Calculated properties

With transition-state theory on HSE06-D3(BJ)//r²SCAN+rVV10, we obtain for the reaction O-H* + O-P(NMe2)2* → (O)2P(NMe2)* + HNMe2 (later ligand exchange; following O-H* + P(NMe2)3 → O-P(NMe2)2* + HNMe2; the grafted P is bonded to one O of the surface) on amorphous SiO2 with 4.1 OH per nm² (1.45 nm² cell) (remark: r2SCAN+rVV10 missed its lab check on barriers; a lower path may exist; one patch of a glass that a learned potential made) a log10 of the rate constant of crossing the barrier in s⁻¹ (100 °C) of -4.9, a log10 of the rate constant of crossing the barrier in s⁻¹ (200 °C) of -0.9, a log10 of the rate constant of crossing the barrier in s⁻¹ (300 °C) of 1.7 and a log10 of the rate constant of crossing the barrier in s⁻¹ (400 °C) of 3.5.